{"formula": "the gas-phase dissociative ionization e⁻ + InCl2I → InClI + Cl⁺ + 2 e⁻", "xc": "ωB97M-V//ωB97X-D3(BJ)", "remark": "not checked against measurements", "minimum energy thermochemically required for the reaction at 0 K [eV]": 16.65}
{"formula": "aqueous-phase deprotonation [Fe(NH3)(H2O)5]²⁺ → [Fe(NH3)(OH)(H2O)3]⁺ + H⁺ + H2O", "xc": "ωB97M-V/C-PCM//B3LYP-D4 with no outer waters and a literature proton hydration energy", "remark": "the same calculation in ωB97M-V/SMD missed its lab check", "pKa (25 °C)": 7.4}
{"formula": "aqueous Si–N cleavage of the Si(NH2)3-NH2 cluster model of SiN_x with water as the reactant and NH3 as the promoter", "case": "microsolvated by 3 extra waters, 1 mol/L etchant, associative route, not the most favorable path found", "xc": "r2SCAN-D4/SMD//B3LYP-D4", "remark": "this method missed its lab check; ωB97M-V's Si-N barriers are far below those from measured etch rates", "free energy of activation ΔG_act (25 °C, max. rise from reactants or any prior minimum) [kJ mol⁻¹]": 51.9}
{"formula": "N on O's site in amorphous Ga-Zn oxide (Ga:Zn = 5:1)", "case": "at an O site originally bonded to Ga at 1.84 Å, Ga at 1.92 Å, Ga at 1.96 Å", "xc": "HISS", "remark": "a learned potential made the glass; not checked against measurements, and a related check on crystals missed; one site in one model", "(1+/1-) transition level below the conduction band [eV]": 2.04, "(1+/1-) transition level above the valence band [eV]": 2.59}
{"formula": "a single Cu adatom on bare Si(100), with buckled dimers (p(2×2))", "xc": "r2SCAN+rVV10", "remark": "this method missed its lab check on barriers; the adatom is metastable, as it's lower once it enters or rearranges the surface; it may sink or react before it hops; a lower route may have been missed", "hopping diffusion barrier along the second easiest direction [eV]": 0.819}
{"formula": "Gd-doped wurtzite AlN with Gd on 33.3% of cation sites", "case": "(0001) film, -1% biaxial strain, one Al32Gd16N48 SQS", "xc": "HSE06 on r2SCAN+rVV10 geometries", "remark": "this method missed its lab check; 4f levels left out", "calculated energy gap (counting any defect levels) [eV]": 3.72}
{"formula": "planar-constrained hexagonal h-GaN with 16.7% of the cations replaced by Mg and 16.7% by Zr", "case": "fully relaxed, single Ga32Mg8Zr8N48 SQS", "xc": "r2SCAN+rVV10", "effective coordination of Ga atoms": 3.8, "mean Ga bond length [angstrom]": 1.982, "effective coordination of Mg atoms": 4.4, "mean Mg bond length [angstrom]": 2.111, "effective coordination of Zr atoms": 4.5, "mean Zr bond length [angstrom]": 2.106}
{"formula": "diamond-cubic germanium", "case": "F_{i}–V_{Ge} pair, at the measured lattice, charge -2, spin 1/2, about C1 symmetry, nucleus: Ge with 4 Ge at 2.46 to 2.54 Å, 5.61 Å from the atom with the most spin", "xc": "r2SCAN on HSE06 geometries", "remark": "probably depends on the cell's size; sensitive to the k-mesh; the isotropic part lacks core polarization", "isotropic hyperfine coupling A_iso of the ⁷³Ge nucleus [MHz]": -31.9, "b(⁷³Ge) (hyperfine tensor with A∥ = a + 2b) [MHz]": -2.98}